{"formula": "Ni3K2S4", "sg": "Fmmm", "xc": "r²SCAN+rVV10", "crystal density [g/cm³]": 3.49, "E_hull (compound itself excluded from the hull) [meV per atom]": -56, "cohesive energy per atom [eV atom⁻¹]": 4.07}
{"formula": "MnFr3O4", "sg": "P2_1/m", "xc": "r²SCAN+U", "net magnetic moment μ [Bohr magnetons per atom]": 0.0}
{"formula": "InBa2BSe5", "sg": "Pmc2_1", "xc": "r²SCAN", "formation enthalpy [eV atom⁻¹]": -1.4}
{"formula": "ZrF4", "sg": "P21/c", "experiment": "ZrF4 (C2/c): density = 4.6 g/cm³ (289 K), cohesive energy = 5.85 eV per atom (heats of formation)", "xc": "r²SCAN", "crystal density [g/cm³]": 4.62, "E_hull (compound itself excluded from the hull) [meV per atom]": -1166, "cohesive energy per atom [eV atom⁻¹]": 5.89}
{"formula": "delafossite CoPdO2", "sg": "R-3m", "xc": "PBE", "net magnetic moment μ [Bohr magnetons per atom]": 0.0}
{"formula": "Ta5Si3C Nowotny phase", "xc": "r²SCAN", "crystal density [g/cm³]": 12.78, "E_hull (compound itself excluded from the hull) [meV per atom]": 1, "cohesive energy per atom [eV atom⁻¹]": 7.46, "D(EF) [per eV per atom]": 0.43}
{"formula": "Hf2CaSrO6", "sg": "R3", "case": "compare: mixture", "xc": "BEEF-vdW against the same mixture", "reaction energy for formation from competing phases with the BEEF-vdW functional [meV per atom]": 44}
{"formula": "GaMnNb", "sg": "P-62m", "xc": "r²SCAN", "net magnetic moment μ [Bohr magnetons per atom]": 0.9}
{"formula": "GaPb2Cl7", "sg": "Cmc2_1", "xc": "r²SCAN+rVV10", "net magnetic moment μ [Bohr magnetons per atom]": 0.0}
{"formula": "Rh8Y3B6", "sg": "Fmmm", "xc": "r²SCAN", "crystal density [g/cm³]": 8.48, "E_hull (compound itself excluded from the hull) [meV per atom]": -4, "cohesive energy per atom [eV atom⁻¹]": 6.26, "D(EF) [per eV per atom]": 0.24}
{"formula": "GaPt2Pa", "sg": "P6_3/mmc", "xc": "r²SCAN", "crystal density [g/cm³]": 15.14, "cohesive energy per atom [eV atom⁻¹]": 6.15, "D(EF) [per eV per atom]": 0.68}
{"formula": "Co2OsPd2", "sg": "P4/mmm", "xc": "r²SCAN", "net magnetic moment μ [Bohr magnetons per atom]": 0.5}